Computed values

Formula	Space group	System	Method	Remark	Surface energy per unit area [J/m²]	lab value
Bi2O2Se	I4/mmm	(101) surface, 7.4 Å film	LDA	-	0.58	-
In2AsSb(11-20) surface	P3m1, no. 156	6.7 Å thick	RPBE	doubtful: it includes the strain energy of another functional's geometry	0.24	-
alpha-cristobalite SiO2	P43212	(001) surface, 7.0 Å film	PBE+rVV10L	doubtful: it includes the strain energy of another functional's geometry	2.05	SiO2 (amorphous): mean surface energy = 0.259 J/m² (296 K, heat of solution)
half-Heusler TiPtGe(110) surface	-	12.5 Å thick	GGA-PBEsol	-	2.16	-
Li3Cd(110) surface	Fm-3m, no. 225	4.7 Å thick	PBEsol+D3	doubtful: it includes the strain energy of another functional's geometry	0.78	-
In5P3Sb2	I-4m2	(100) surface, 8.7 Å film	GGA-PBEsol	-	0.52	-
BaGe3(10-11) surface	P6_3/mmc, no. 194	7.7 Å thick	SevenNet-l3i5 (machine-learned potential)	-	0.14	-
L12 Fe3Pd(111) surface	-	8.5 Å thick	SevenNet-l3i5 (machine-learned potential)	-	1.45	-